Compound, Space group, Case, Functional, Absolute Seebeck coefficient S(T = 900 K) at doping level N = 1e+18 cm⁻³ [uV/K], Absolute Seebeck coefficient S(T = 900 K) at doping level N = 1e+19 cm⁻³ [uV/K], Absolute Seebeck coefficient S(T = 900 K) at doping level N = 1e+20 cm⁻³ [uV/K]
AlGeTe, R3̄m, hole carriers, HSE06 + SOC, 538, 342, 163